Calculated properties

Calculations on Li2PdH3 in Immm with DFT (r2SCAN) yield an E_hull (compound itself excluded from the hull) of 16 meV/atom. With r²SCAN+rVV10, we obtain for cubic SnTe a density of 6.45 g/cm³, an E_hull (compound itself excluded from the hull) of -55 meV/atom, an atomization energy per atom of 3.27 eV/atom and a DOS at EF of 0.00 per eV per atom. In experiments on it, the density is 6.48 g/cm³ and the cohesive energy is 568 kJ/mol (heats of formation). With DFT (r2SCAN), we obtain for YbHgSn in P-62m, no. 189 a volume of 26 Å^3/atom. With DFT (r2SCAN), we obtain for SrPbAlNbO6 in P42/mmc, no. 131 a formation energy from the elements of -2.8 eV/atom.